## amorphous InGaZnO4 (cooled at 3 K/ps), O atom (bonded to 2 In, 1 Ga and 1 Zn at 1.98 to 2.16 Å), defect-free, quenched sample 1
r2SCAN with semicore states results
remark: such values missed their lab check; a learned potential made the glass
quadrupole coupling C_Q of ¹⁷O: 1.26 MHz

## CH(ads) layer on NiSi(010) (Ni/Si-term., b < a < c), surface cell area 1.16 nm²
r2SCAN+rVV10//rev-vdW-DF2 results
remark: not checked against measurements
mean formation energy per adsorbate (0.9 per nm², against CH4(g) and H2(g)): 0.86 eV
mean formation energy per adsorbate (3.5 per nm², against CH4(g) and H2(g)): 0.82 eV
mean formation energy per adsorbate (5.2 per nm², against CH4(g) and H2(g)): 1.00 eV
mean formation energy per adsorbate (6.9 per nm², against CH4(g) and H2(g)): 1.16 eV

## solid C6H20N4Si (SMILES CN(C)N[Si](C)(C)NN(C)C), molecular crystal, space group P-1, 2 formula units per primitive cell
r2SCAN-D4//rev-vdW-DF2 results
remark: the same calculation in rev-vdW-DF2 missed its lab check on differences between like compounds
static sublimation energy (no vibrations): 86.8 kJ/mol
sublimation enthalpy at 298 K: 80.0 kJ/mol
D4 dispersion part of the static sublimation energy: 49.9 kJ/mol

## an extra Zn atom in amorphous Al3O3N, charge 0, mean over cells' lowest sites
HSE06 on r2SCAN geometries results
remark: not checked against measurements; a learned potential made the glass
solution energy (against a free Zn atom): 1.13 eV

## gaseous NF2, name: nitrogen difluoride
ωB97M-V//ωB97X-D3(BJ) results
remark: not checked against measurements
vertical ionization energy: 12.02 eV
adiabatic ionization energy: 11.53 eV
vertical electron affinity: 0.47 eV
adiabatic electron affinity: 1.09 eV
anion vertical detachment energy: 1.65 eV

## gaseous SO2Br2, name: dibromodioxosulfur
ωB97M-V//ωB97X-D3(BJ) results
Br 4p share of the orbital emptied by vertical ionization: 98 %
root-mean-square radius of the orbital emptied by vertical ionization: 2.1 Å

## α-cristobalite SiO2(101) with 4.9 single silanols per nm², etch step (*O)3SiH + H2O(g) → (*O)2SiH(OH) + *OH (H2O breaking the Si-O back bond), 1.63 nm² cell
transition-state theory on HSE06-D3(BJ)//r2SCAN+rVV10 results
remark: r2SCAN+rVV10 missed its lab check on barriers
log10 of the rate of crossing the barrier in s⁻¹ (from the gas at 1 Torr, per free site, 25 °C): -18.6
log10 of the rate of crossing the barrier in s⁻¹ (from the gas at 1 Torr, per free site, 250 °C): -9.8
log10 of the rate of crossing the barrier in s⁻¹ (from the gas at 1 Torr, per free site, 600 °C): -4.9
log10 of the rate constant of crossing the barrier in s⁻¹ (from the adsorbed state, 25 °C): -18.2
log10 of the rate constant of crossing the barrier in s⁻¹ (from the adsorbed state, 250 °C): -5.2
log10 of the rate constant of crossing the barrier in s⁻¹ (from the adsorbed state, 600 °C): 1.7

## combined attack by HF(aq) and H₃O⁺(aq) on the SiON model cluster Si(OSiH₃)₂(NH₂)-NHSiH₃ with rupture of the Si–N bond, 3 more waters included explicitly, 1 mol dm⁻³ etchant with its components already associated, proceeds associatively, not by the lowest path found
r2SCAN-D4/SMD//B3LYP-D4 results
remark: this method missed its lab check; ωB97M-V's Si-N barriers are far below those from measured etch rates
Gibbs energy barrier at 25 °C (largest rise from the reactants or any minimum reached first): 50.6 kJ/mol

## Al(CH₃)₂Cl₂* → Al(CH₃)₂Cl* + Cl* on the Al-terminated Al₃Ta(110) surface
RPBE//rev-vdW-DF2 results
remark: an earlier saddle may be higher
activation barrier from the adsorbed reactant: 0.73 eV

## gaseous Ti(OEt)4, name: tetraethoxotitanium
binary-encounter-Bethe (BEB) theory on Hartree-Fock orbitals with an ωB97M-V threshold results
remark: not checked against measurements; Hartree-Fock's electronic state may differ from DFT's
total electron-impact ionization cross section at 10 eV: 0.0482 Å²
total electron-impact ionization cross section at 12 eV: 0.320 Å²
total electron-impact ionization cross section at 15 eV: 2.20 Å²
total electron-impact ionization cross section at 20 eV: 8.01 Å²
total electron-impact ionization cross section at 30 eV: 17.7 Å²
total electron-impact ionization cross section at 50 eV: 26.7 Å²

## the second intermediate in the aqueous cleavage of the Si-Si bond of Si(SiH3)2(OH)-SiH3 (a cluster model of silicon) by water (helped by NH3), 3 further explicit waters, etchant at 1 mol/L, associative path; at this point: with the bond broken and a new group on the center
B3LYP-D4/C-PCM results
Si-Si distance (bond to the leaving group): 4.067 Å

## TiN(111) with a mixed O/OH termination (O:OH = 2:1) filling all sites of the next N layer, C atom (in CH3O3S, which has no bond to the surface; bonded to 3 H and S) of reacted MeSO3H (split into CH3O3S (with no bond to the surface) and H (on O)), coverage 1.08 × 10¹⁴ cm⁻²
RPBE ΔSCF on r2SCAN+rVV10 geometries results
remark: not checked against measurements; an idealized termination; other products may be lower; the hole is probably overscreened in this small cell; a charge-transfer final state, so the main line may lie higher
core-level C 1s binding-energy shift (relative to C bonded to 3 H and S in gaseous MeSO3H, after adding the adsorbate-free surface's work function): -2.31 eV

## interstitial F in amorphous In-Ga-Zn oxide (In:Ga:Zn = 3:1:2), at a site where it rests at charge -1 as a fluoride ion, with F bonded to Zn at 1.94 Å, In at 2.18 Å, Fermi level at the conduction band minimum, against ½F2
DD-PBE0 results
remark: a learned potential made the glass; not checked against measurements; one site in one model
formation energy (charge -1): -3.23 eV

## bare W(110), reaction Mo(CO)6 → Mo(CO)5* + CO* at a full inhibitor layer of butylamine (bound by BuNH2 → C4H10N* + ½ H2; 6.1 per nm²), less one molecule per cell,, 1.48 nm² cell
optB88-vdW//r2SCAN+rVV10 results
remark: not checked against measurements; the inhibitors move aside, over an unknown barrier; the top may be a constrained point on the way into the layer
transition-state energy (relative to the separated reactants): 2.59 eV
shift of the transition-state energy by the inhibitor (inhibited less uninhibited surface, each at its best site): 7.09 eV

## Cu (space group Fm-3m), C-P pair (interstitial C and P on Cu's site), 108-site supercell
r2SCAN meta-GGA results
remark: not checked against measurements; only an order of magnitude, with no vibrational entropy
log10 of the equilibrium pairing constant (the pairs' concentration over the product of the lone atoms', all per host atom, in dilute solution at 100 °C): 4.9
log10 of the equilibrium pairing constant (the pairs' concentration over the product of the lone atoms', all per host atom, in dilute solution at 400 °C): 3.1

## amorphous In-Ga-Zn oxide (In:Ga:Zn = 4:1:1), O atom (bonded to 3 In and 1 Zn; 3.98 Å from the defect) at an O vacancy (charge +2; the missing O was bonded to 3 In and 1 Ga; nearest metals Ga at 1.6 Å, In at 2.1 Å, In at 2.5 Å, In at 2.8 Å and In at 3.3 Å)
r2SCAN meta-GGA results
remark: such values missed their lab check; a learned potential made the glass
quadrupole coupling C_Q of ¹⁷O: 2.28 MHz
field-gradient asymmetry η: 0.88

## cubic purple plague (AuAl₂) (space group Fm3̄m, No. 225), C(Au) defect
r2SCAN meta-GGA results
remark: not checked against measurements
formation energy relative to that of C's most stable site (extreme Au-rich limit, where a native defect costs no energy): 0.66 eV
formation energy relative to that of C's most stable site (extreme Al-rich limit, where a native defect costs no energy): 0.00 eV
formation energy relative to that of C's most stable site (chemical potentials midway between their two extremes): 0.00 eV

## cyclo[C(C(C)(CH3))CHCHC(C)CHCH] adsorbed on Ru(10-11)
optB88-vdW//rev-vdW-DF2 results
remark: the same calculation in rev-vdW-DF2 missed its lab check
formation energy (against CH4(g) and H2(g)): 8.11 eV

## amorphous In-Zn oxide (In:Zn = 5:1), In atom (bonded to 5 O; to 6 O without the defect; 2.49 Å from the defect) at an O vacancy holding one H (charge +1; as H on metal; the missing O was bonded to 3 In; nearest metals In at 2.1 Å, In at 2.3 Å, In at 2.5 Å, In at 3.1 Å and In at 3.2 Å)
r2SCAN meta-GGA results
remark: such values missed their lab check, which had only other elements; a learned potential made the glass; the sign means little, as η is near 1
quadrupole coupling C_Q of ¹¹⁵In: -237 MHz
field-gradient asymmetry η: 0.97

## gaseous W(NO), name: nitrosyltungsten
ωB97X-D3(BJ) results
remark: a ground state's spin is unsure
zero-point energy: 0.187 eV

## one Mo atom on free-standing monolayer 1H-MoSe2 with a vacancy of one Mo and three of its Se neighbours (cut from the upper face), as-landed position, atom supplied from below
r2SCAN+rVV10 results
remark: this method missed its lab check
height above the sheet's mid-plane: -0.13 Å

## silicon-I, nearest-neighbor Ge(Si)–Cᵢ pair, charge +1, spin 1/2, about Cs symmetry, nucleus: Si with 4 Si at 2.34 to 2.36 Å, 3.28 Å from the atom with the most spin, mean of 2 alike
r2SCAN on HSE06 geometries results
remark: sensitive to the k-mesh
net spin on the atom (in its Voronoi cell): 0.036 electrons

## cobalt interstitial in methylated silica glass (SiCOH) with two methyls per three silicon atoms, charge state +1, averaged over cells
r2SCAN meta-GGA results
remark: the glass is a bond-switching model
Bader charge of Co (at the start of migration): 0.81 e
net spin moment (at the start of migration): 2 μB
distance from Co to its nearest atom (at the start of migration): 2.02 Å
strain energy of the glass (at the start of migration): 0.57 eV

## gaseous In(tBu)3, from the crystal with space group P21/c, 4 formula units per primitive cell
rev-vdW-DF2 results
dipole moment: 0.15 D
mean In-C bond length: 2.249 Å